r2SCAN+D3(BJ)-ATM predicts that Zr<sub>4</sub>AlB<sub>7</sub> in P-6m2 (remark: doubtful: the cell and its end members may not have kept one structure) has a ΔH<sub>mix</sub> relative to ZrB<sub>2</sub> (P6/mmm) and ZrAl<sub>2</sub> (P6/mmm) of 159.7 meV/atom.